[PBEsol] CuPS3 [P1]: energy difference ΔE with respect to the C2/m arrangement having 57% dissimilar-atom pairs = 81.36 meV/atom